Calculated properties

Pd4Cu2InSn (Cmmm) by mBEEF -> D(E) averaged from about 0.4 eV below to about 0.4 eV above EF 0.305 states/eV per atom
CMn2Sb (P6_3/mmc), in the unit cell of Nb2CSb by r2SCAN+SOC -> magnetic moment 1.77 μB per atom
MgZn3O4 (I-42m), +1% uniaxial strain along [100] by r2SCAN -> unit-cell parameter c 9.063 Å, density 4.981 g/cc, nearest-neighbor distance averaged over all atoms 1.968 Å, shortest Mg–neighbor distance in the first coordination shell 1.961 Å, distance from magnesium to the furthest atom in its first coordination sphere 1.961 Å, average lateral strain -0.435 %
C2Nb3VZn2 (P3m1) by optB88-vdW (remark: doubtful: it includes the strain energy of another functional's geometry) -> ΔHf -0.38 eV/atom
MoPtRhW (Pmmm) by HSE06 -> ΔHf -0.28 eV/atom
half-Heusler GeIrNb by PBE0+SOC -> computed minimum direct energy gap 2.544 eV, G_VRH 92.60 GPa, aggregate Young's modulus Y (VRH) 243.0 GPa, C11 310.3 GPa, C12 168.0 GPa, C44 110.5 GPa
AgAlAu2 (Cmmm), in the unit cell of Au2AgZn by HSE06 -> D(E) averaged from about 0.2 eV below to about 0.2 eV above EF 0.285 states/eV per atom, average Fermi velocity 10.24 10⁵ m/s
Li2CdPbO4 (I-42m) by r2SCAN (remark: doubtful) -> direction-averaged hole mass mh (harmonic mean) 2.627 m₀
CsNaS (R-3m) by HSE06 -> computed E_gap 2.78 eV
Li2O4PbZn (I-42m) by SevenNet-0 (machine-learned potential) -> G_VRH 27.09 GPa, aggregate Young's modulus Y (VRH) 71.92 GPa, C11 102.8 GPa, C12 71.42 GPa, C13 58.59 GPa, C33 69.45 GPa
Ba2NSbSr (P4/mmm) by PET-MAD-S 1.6+D3(BJ) (machine-learned potential) -> minimum optical phonon frequency ω_min at the Γ point (imaginary modes negative) 33.38 cm-1
ordered Ga0.4Al0.6N (I4/mmm), external pressure of 6 GPa by r2SCAN -> lattice thermal conductivity at 300 K, averaged over x, y and z 31.64 W/m-K, 300 K lattice thermal conductivity (LTC) transverse to the c axis 34.55 W/m-K, average lattice thermal conductivity of the isotopically pure crystal at 300 K 31.90 W/m-K